formula	space group	system	method	remark	maximum atom-resolved spin moment [Bohr magnetons]
Mn2Cr3FeO8	R-3m	-	r2SCAN meta-GGA	-	4.058
Cs2NaMnH6	P-3m1	(11-20) surface, 12.4 Å film	optB86b-vdW	-	2.157
GdZnPO	R-3m	(11-20) surface, 9.7 Å film	r2SCAN meta-GGA	-	6.916
FeSeO3F	P21/c	-	LDA+U	not the ground state	4.153